formula  space group  case  theory  theoretical energy band gap [eV]
SrZrPd4Ga4  P4mm, tetragonal  -  r2SCAN+rVV10  0.0
ordered Zr0.75Ti0.25Zn2  R3m, rhombohedral  uniaxially strained by +2.25% along [0001]  DFT-PBEsol  0.0
W2MoSi6  C222, orthorhombic  uniaxially strained by +1.5% along [100]  DFT-HSE06  0.3
HfCo6Ge6  P6/mmm  +2.4% biaxial strain in the (0001) plane, other dimensions held  DFT-PBEsol  0.0